Simulation summary

polar orthorhombic hafnium dioxide (space group Pca21), Ta dopant on a Hf site neighboring a Zr dopant on a Hf site by HSE (remark: some electrons of Ta_Hf–Zr_Hf(-5) may be the host's own; Ta_Hf–Zr_Hf(-5) may not be converged; some electrons of Ta_Hf(-5) may be the host's own; Ta_Hf(-5) may not be converged) -> binding energy Eb (> 0 is attractive) for EF at the CBM -0.15 eV